PdTa2Te6 (C2/m), neutral Te vacancy (site 1 of 3), 27-atom cell, from the pure elements
functional: PET-OMAD-S (machine-learned potential)
remark: doubtful: it includes the strain energy of another functional's geometry
defect formation enthalpy ΔH<sub>f</sub>: 2.40 eV

YIr3B2 (P6/mmm), N substituting for B, 1 in 12
functional: PBEsol
density of electronic states g(E) within roughly 0.4 eV on either side of the Fermi level: 0.335 states/eV per atom

ordered Mg<sub>0.8</sub>Zn<sub>0.2</sub>Rh (110) surface (P4/mmm, No. 123), 8.7 Å film
functional: rev-vdW-DF2
remark: doubtful: it includes the strain energy of another functional's geometry
surface energy σ: 1.72 J/m^2

Sn3Ge3N8 (Imm2)
functional: SevenNet-l3i5+D3(BJ) (machine-learned potential)
volume: 11.8 A^3/atom

PdAl<sub>3</sub> intermetallic (Pnma, No. 62)
functional: BEEF-vdW
remark: doubtful: it includes the strain energy of another functional's geometry
E<sub>form</sub>: -0.42 eV per atom

AlAs<sub>2</sub>Ga<sub>2</sub>P (C2, No. 5)
functional: DD-r2SCANH
calculated maximum bandgap in the neighbourhood of the Fermi energy: 2.241 eV
calculated ε(lowest unoccupied) − ε(highest occupied): 2.241 eV

Ba<sub>7</sub>YAu<sub>2</sub>Ga<sub>2</sub> intermetallic (I4/mmm, No. 139), close pair
functional: PBEsol
density of electronic states g(E) within roughly 0.4 eV on either side of the Fermi level: 0.980 states/eV per atom

ordered AlAs<sub>0.2</sub>Sb<sub>0.8</sub> (100) surface (Imm2, No. 44), 4.3 Å film
functional: r²SCAN
conduction band minimum below the vacuum level: 3.67 eV

ordered TiPtS<sub>0.5</sub>Se<sub>3.5</sub> (P3m1, No. 156), tellurium substitutional on selenium (Te<sub>Se</sub>) (site 6 of 7), 1 in 21
functional: PET-MAD-S 1.6 (machine-learned potential)
remark: doubtful: it includes the strain energy of another functional's geometry
ΔE<sub>sub</sub>: 0.64 eV

Au<sub>5</sub>Cu<sub>7</sub> intermetallic (C2/m, No. 12), neutral vacancy on the copper sublattice (V<sub>Cu</sub>) (site 4 of 4), 36-atom cell, Au-rich
functional: r²SCAN
defect formation enthalpy ΔH<sub>f</sub>: 0.68 eV

ordered AlSCl<sub>0.5</sub>Br<sub>0.5</sub> (Cm, No. 8), tellurium substitutional on sulfur (Te<sub>S</sub>) (site 2 of 2), 1 in 12
functional: HSE06+D3(BJ)
ΔE<sub>sub</sub>: 1.56 eV

BeCd<sub>2</sub>SeTe<sub>2</sub> (100) surface (I-4m2, No. 119), 8.5 Å film
functional: HSE06
E<sub>vac</sub> − E<sub>VBM</sub>: 5.62 eV

YSi2, (110) film, about 8 Å thick, with La for the outermost Y
functional: HISS+SOC
calculated energy band gap: 0.00 eV

As<sub>2</sub>CuMg<sub>2</sub>O<sub>8</sub> (001) surface (P-1, No. 2), 12.4 Å film
functional: HSE06
largest single-site spin moment (m<sub>max</sub>): 0.765 μ_B

CrMnAs (chromium manganese arsenide) (P4/nmm, No. 129), zinc substitutional on manganese (Zn<sub>Mn</sub>), 1 in 8
functional: PBEsol
ΔE<sub>sub</sub>: 0.61 eV

SrSiAs2 (I-42d)
functional: PBEsol
volume: 24.8 A^3/atom